tetragonal Sc₂CuSn [P4/mmm] | HSE06 (remark: doubtful: it includes the strain energy of another functional's geometry) | formation energy -0.4 eV/atom